Calculations on Ni2Pt3Ag [P-3m1] with DFT (r2SCAN) yield a cell volume per atom of 14.3 Å3/atom. With r2SCAN+rVV10, we obtain for CaLa3S4 [Pm-3m] a cell volume per atom of 24.8 Å3/atom. Calculations on Sn2Se3 [Cc] with r2SCAN+rVV10 yield a cell volume per atom of 31.4 Å3/atom. Calculations on Ca2Rh2In [Immm] with DFT (r2SCAN) yield a cell volume per atom of 21.9 Å3/atom. With r2SCAN+U, we obtain for FeTi5(PO4)6 [P1] a cell volume per atom of 12.3 Å3/atom. Calculations on K2NaCeF8 [I-4m2] with DFT (r2SCAN) yield a cell volume per atom of 16.2 Å3/atom. With DFT (r2SCAN), we obtain for Zr4PdAu [Cmmm] a cell volume per atom of 20.6 Å3/atom. With DFT (r2SCAN), we obtain for MnFe14Ge [Cmmm] a cell volume per atom of 11.9 Å3/atom.